Computed values

We ran rev-vdW-DF2//r2SCAN+rVV10 on the reaction N-H* + TiCl4 → N-TiCl3* + HCl (first ligand exchange) on GaN(10-10) with every surface Ga capped by one NH$_2$ and every surface N by one H (simulation box cross-sectional area: 0.99 nm2) (remark: r2SCAN+rVV10 missed its lab check on barriers; a higher saddle may lie on the way) and found that its transition-state energy above the adsorbed reactants is 0.88 eV, its E$_{TS}$ relative to the separated reactants is -0.72 eV, its backward barrier from an intermediate is 0.65 eV and its overall barrier height including desorption, max(E$_j$ − E$_i$) over all states i and later states j is 1.10 eV.

We ran HSE06-D3(BJ)//r2SCAN+rVV10 on the reaction SiH2Cl2 → SiH2Cl* + Cl* (dissociative adsorption) on bare Si(100) surface, p(2×2) buckled-dimer reconstruction (simulation box cross-sectional area: 1.18 nm2) (remark: r2SCAN+rVV10 missed its lab check on barriers; a barrierless path may exist) and found that its transition-state energy above the adsorbed reactants is 0.05 eV, its E$_{TS}$ relative to the separated reactants is -0.54 eV, its E$_a$ (reverse) is 1.96 eV and its overall activation energy (maximum energy increase from any state to any later state) is 0.05 eV.

When the reaction O-Fe(C5H5)* + H2O → O-Fe(OH)* + CpH (co-reactant's ligand exchange; following O-H* + FeCp2 → O-Fe(C5H5)* + CpH; the grafted Fe is bonded to one O and one OH of the surface) on α-cristobalite SiO$_2$(101) with 4.9 single Si-OH groups per nm² (slab model with a 1.63 nm² lateral cell) is calculated with ωB97M-V//r2SCAN+rVV10 (remark: r2SCAN+rVV10 missed its lab check on barriers), the activation barrier relative to an intermediate is 0.84 eV, the transition state energy with respect to the isolated reactants is -0.03 eV, the activation energy of the reverse reaction starting from an intermediate is 0.83 eV and the energetic span δE, max(E$_j$ − E$_i$) with state j after state i, desorption included is 1.42 eV.

When the reaction O-Hf(NEtMe)3* → O-Hf(NEtMe)(NMeCHMe)* + HNEtMe (hydrogen transfer between ligands; following O-H* + Hf(NEtMe)4 → O-Hf(NEtMe)3* + HNEtMe; the grafted Hf is bonded to two O of the surface) on hydroxylated (-111) surface of monoclinic HfO$_2$, bearing 2.3 terminal and 2.3 bridging OH groups per square nanometre (slab model with a 1.31 nm² lateral cell) is calculated with RPBE//r2SCAN+rVV10 (remark: not checked against measurements), the activation energy (largest minimum-to-saddle rise) is 1.45 eV.

We ran ωB97M-V//r2SCAN+rVV10 on the ligand transfer F* + SiCl2(CH3)2 → Cl* + SiFCl(CH3)2, which hands Cl to a top Ca atom (originally bonded to 7 F) on CaF2(111) (1.52 nm² cell) (remark: r2SCAN+rVV10 missed its lab check on barriers; a lower path may exist) and found that its ΔE‡ relative to the adsorbed state is 0.52 eV, its TS energy relative to separated reactants is 0.05 eV, its transition-state energy relative to the adsorbed products is 1.25 eV and its highest overall barrier between any state and a later state, with the desorption step counted is 0.54 eV.

When the reaction H(g) + F* → HF(g) (abstraction by a radical) at a surface Si atom at a step's edge on 4H-polytype SiC, (000-1) surface with bilayer steps, remaining dangling bonds terminated by H (co-adsorbed H on an adjacent Si, slab supercell with 2.62 nm² surface area per side) is calculated with RPBE//r2SCAN+rVV10 (remark: r2SCAN+rVV10 missed its lab check on barriers), the transition-state energy relative to the adsorbed state is 1.21 eV, the transition state energy with respect to the isolated reactants is 1.29 eV, the energy barrier of the reverse surface reaction, from adsorbed products is 1.19 eV and the energetic span δE, max(E$_j$ − E$_i$) with state j after state i, desorption included is 1.29 eV.

When the etch step (*N)2SiF2 + HF(g) + NH3(g) → (*N)SiF3 + *NH + NH3(g) (HF breaking the Si-N back bond, with NH3 as the proton's relay; once the site has reacted with 1 HF) on a-Si$_3$N$_4$ surface at coverages of 4.3 nm⁻² for NH$_2$ and 4.3 nm⁻² for NH (reacting Si: initial d(Si-F) = 1.59, 1.60 Å, d(Si-N) = 1.71, 1.73 Å, 1.71 Å bond broken, 1.16 nm² supercell) is calculated with HSE06-D3(BJ)//r2SCAN+rVV10 (remark: r2SCAN+rVV10 missed its lab check on barriers; a lower path may exist; its edge-sharing tetrahedra may be unusually reactive; one patch of a glass that a learned potential made; one site of one small amorphous model; the surface is metastable, as it has a lower form), the intrinsic activation barrier (referenced to the adsorbed reactants) is 1.08 eV, the barrier height relative to the separated reactants is -0.16 eV and the backward activation energy E$_a$,b (adsorbed products as reference) is 0.94 eV.

We ran rev-vdW-DF2//r2SCAN+rVV10 on the reaction O-H* + VCl4 → O-VCl3* + HCl (first ligand exchange) on α-phase Al$_2$O$_3$(0001) surface after hydroxylation, with an areal density of bridging OH of 15.3 nm⁻² (slab model with a 1.37 nm² lateral cell) (remark: r2SCAN+rVV10 missed its lab check on barriers; other bonds change too) and found that its transition-state energy relative to the adsorbed state is 1.26 eV, its transition state energy with respect to the isolated reactants is -0.36 eV and its energy barrier of the reverse surface reaction, from adsorbed products is 0.78 eV.

When the ligand transfer F* + SiHCl(CH3)2 → H* + SiFCl(CH3)2, which hands H to a top In atom (originally bonded to 3 O and 3 F) on F-terminated bixbyite In$_2$O$_3$(111) (3.4 F nm⁻²) (periodic surface cell, 1.78 nm² in area) is calculated with HSE06-D3(BJ)//r2SCAN+rVV10 (remark: r2SCAN+rVV10 missed its lab check on barriers; the reagent may bind far more strongly at the surface's O), the ΔE‡ relative to the adsorbed state is 0.89 eV and the highest overall barrier between any state and a later state, with the desorption step counted is 0.89 eV.

When the reaction AlCH3(g) + NH2* → NH(AlH(CH3))* (insertion in a surface bond) at a surface Al atom on H/AlN(0001), with the reaction site excluded from the H coverage (θ(H) = 3/4, H adsorbed on a neighbouring Al atom, in-plane cell area 1.00 nm²) is calculated with RPBE//r2SCAN+rVV10 (remark: not checked against measurements; a lower path may exist; the path was followed in a higher electronic state; the surface has already gained unpaired spins; the surface rearranged as it relaxed), the transition-state energy relative to the adsorbed state is 0.67 eV.

When the etch step *Ga + *AsH2 + HF(g) → *Ga-F + AsH3(g) (HF turning AsH2 into AsH3, with its F going to Ga; once the site has reacted with 2 HF) on pristine In$_{0.5}$Ga$_{0.5}$As(110) (simulation box with 1.46 nm² in-plane area) is calculated with rev-vdW-DF2//r2SCAN+rVV10 (remark: not checked against measurements; a higher saddle may lie on the way; the alloy is an ordered stand-in; the saddle covers only a later part of the step), the intrinsic activation barrier (referenced to the adsorbed reactants) is 0.51 eV and the barrier height relative to the separated reactants is 0.01 eV.

When the etch step (*Ge)2GeBr2 + H2O(g) → (*Ge)GeBr2(OH) + *GeH (H2O breaking the Ge-Ge back bond; once the site has reacted with 1 Br2) on Ge(100)-(2×1), with one Br on each dimer atom (1.28 nm² cell) is calculated with HSE06-D3(BJ)//r2SCAN+rVV10 with a ωB97M-V cluster correction (remark: r2SCAN+rVV10 missed its lab check on barriers; a higher saddle may lie on the way; includes the strain of a crowded layer; one ligand starts as a bridge to another atom; other bonds change too; the saddle covers only a later part of the step), the intrinsic activation barrier (referenced to the adsorbed reactants) is 0.60 eV, the barrier height relative to the separated reactants is 0.34 eV and the overall activation energy (maximum energy increase from any state to any subsequent state) is 0.60 eV.

When the ligand transfer F* + Hhfac → hfac* + HF, which hands hfac to a top Zr atom (originally bonded to 6 F) on glassy ZrF$_4$ (periodic surface cell, 1.39 nm² in area) is calculated with ωB97M-V//r2SCAN+rVV10 (remark: r2SCAN+rVV10 missed its lab check on barriers; one site of one small amorphous model; the saddle may be that of another motion), the ΔE‡ relative to the adsorbed state is 0.64 eV, the TS energy relative to separated reactants is -0.62 eV and the transition-state energy relative to the adsorbed products is 0.10 eV.

When the reaction OH* + MeOH → OMe* + H2O (surface group's replacement) on β-phase Ga$_2$O$_3$(010) surface after hydroxylation, with areal densities of 5.8 nm⁻² for terminal OH and 5.8 nm⁻² for bridging OH (slab model with a 1.37 nm² lateral cell) is calculated with r2SCAN+rVV10 (remark: not checked against measurements; the barrier may be largely the molecule's release from another site), the transition-state energy relative to the adsorbed state is 0.71 eV, the transition state energy with respect to the isolated reactants is -0.33 eV, the energy barrier of the reverse surface reaction, from adsorbed products is 0.31 eV and the energetic span δE, max(E$_j$ − E$_i$) with state j after state i, desorption included is 1.04 eV.

We ran r2SCAN on r2SCAN+rVV10 geometries on the reaction Ge-Se + H2O → Ge-OH + H-Se of one molecule with one Ge-Se bond in GeSe glass (one selected typical bond of 2.37 Å, first shell of 2 Se and 2 Ge around the attacked Ge and 2 Ge around the departing Se, whose bond angle is 107°) (remark: barely checked against measurements; a learned potential made the glass; other bonds change too; probably about 0.2 eV too low, to judge by coupled cluster on molecules; the highest of 2 saddles; includes the molecule's move from another atom, where it may react more easily) and found that its E$_a$ (from the molecule's lowest state next to the bond) is 0.99 eV.

We ran HSE06-D3(BJ)//r2SCAN+rVV10 on the ligand transfer F* + SiCl4 → Cl* + SiFCl3, which hands Cl to a top Al atom (originally bonded to 5 F) on α-AlF$_3$(01-12), five-coordinated site (periodic surface cell, 1.92 nm² in area) (remark: r2SCAN+rVV10 missed its lab check on barriers) and found that its ΔE‡ relative to the adsorbed state is 0.38 eV, its TS energy relative to separated reactants is -0.26 eV and its transition-state energy relative to the adsorbed products is 0.20 eV.

We ran r2SCAN+rVV10 on the ligand transfer F* + BCl3 → Cl* + BFCl2, which hands Cl to a top In atom (originally bonded to 6 F; already with 2 Cl in place of as many F) on InF$_3$ (01-12) surface (periodic surface cell, 1.17 nm² in area) (remark: this method missed its lab check on barriers; the saddle may be that of another motion) and found that its ΔE‡ relative to the adsorbed state is 0.91 eV, its TS energy relative to separated reactants is -0.43 eV and its reverse barrier (from the adsorbed state) is 1.12 eV.

When the etch step NF3(g) → F (on 2 Zn) + NF2 (on 1 O) (NF3 breaking its N-F bond) on bare amorphous InGaZnO4 (1.16 nm² cell) is calculated with RPBE//r2SCAN+rVV10 (remark: not checked against measurements; one patch of a glass that a learned potential made), the intrinsic activation barrier (referenced to the adsorbed reactants) is 0.22 eV, the barrier height relative to the separated reactants is 0.36 eV, the E$_a$ (reverse) is 1.76 eV and the overall activation energy (maximum energy increase from any state to any subsequent state) is 0.36 eV.

We ran ωB97M-V//r2SCAN+rVV10 on the ligand transfer F* + BCl3 → Cl* + BFCl2, which hands Cl to a top Zr atom (originally bonded to 5 F and 3 O; already with 1 Cl in place of as many F) on fluorinated m-ZrO$_2$(-111), F areal density 18.0 × 10¹⁴ cm⁻² (periodic surface cell, 1.33 nm² in area) (remark: r2SCAN+rVV10 missed its lab check on barriers; a lower path may exist; a surface atom is also pulled from its site; the starting surface has a lower form; the surface is metastable, as it has a lower form) and found that its ΔE‡ relative to the adsorbed state is 1.00 eV, its TS energy relative to separated reactants is 0.53 eV, its transition-state energy relative to the adsorbed products is 0.61 eV and its highest overall barrier between any state and a later state, with the desorption step counted is 1.00 eV.

We ran ωB97M-V//r2SCAN+rVV10 on the etch step (*Cl)2(*PH)GaCl → the surface without it + GaCl3(g) (GaCl3 leaving; once the site has reacted with 3 HCl) on bare GaP(110) (1.25 nm² cell) (remark: not checked against measurements; no saddle was found) and found that its activation barrier is 1.80 eV.

When the etch step H(g) → H (on the site's neighbour Si), with the surface's Si-Si parted (the first reaction of H• near the Ge-Si back bond of (*Ge)(*Si)(*SiCl)GeCl) on Cl-terminated Si$_{0.5}$Ge$_{0.5}$(100)-(2×1) with one Cl per dimer atom (near the site: one Si that starts bonded to Si at 2.35, Si at 2.37, Si at 2.38 and Ge at 2.41 Å, 1.22 nm² cell) is calculated with rev-vdW-DF2//r2SCAN+rVV10 (remark: r2SCAN+rVV10 missed its lab check on barriers; another bond may react more easily; one random arrangement of the alloy; semilocal DFT tends to lower or remove radicals' barriers; the saddle may be that of another motion), the intrinsic activation barrier (referenced to the adsorbed reactants) is 0.02 eV, the barrier height relative to the separated reactants is -0.05 eV, the E$_a$ (reverse) is 1.09 eV and the overall activation energy (maximum energy increase from any state to any subsequent state) is 0.02 eV.

We ran rev-vdW-DF2//r2SCAN+rVV10 on the reaction W(CO)5* → W(CO)4* + CO* (further dissociation; following W(CO)6 → W(CO)5* + CO*; the grafted W is bonded to three Co of the surface) on clean cobalt (0001) surface (slab model with a 0.84 nm² lateral cell) (remark: not checked against measurements; the saddle may be that of another motion) and found that its E$_{act}$, measured from the start of the reaction coordinate is 0.45 eV and its energy barrier of the reverse step is 0.01 eV.

When the ligand transfer F* + AlCl(CH3)2 → CH3* + AlFCl(CH3), which hands CH3 to a top Sc atom (originally bonded to 6 F) on ScF3(100) at its sixfold site (1.62 nm² cell) is calculated with ωB97M-V//r2SCAN+rVV10 (remark: r2SCAN+rVV10 missed its lab check on barriers; a higher saddle may lie on the way), the transition-state energy relative to the initial state of the path is 0.65 eV, the TS energy relative to separated reactants is -1.67 eV and the reverse barrier (from the adsorbed state) is 0.69 eV.

When the reaction Si-O + HBr → Si-Br + H-O of one molecule with one Si-O bond in amorphous MgSiO3 (at the bond with the lowest transition state found) is calculated with r2SCAN on r2SCAN+rVV10 geometries (remark: barely checked against measurements; a learned potential made the glass; probably about 0.2 eV too low, to judge by coupled cluster on molecules; the search is unsure in glasses with a metal; the molecule may have easier ways to react; a higher saddle may lie on the way; includes the molecule's move from another atom, where it may react more easily), the E$_a$ (from the molecule's lowest state next to the bond) is 0.04 eV.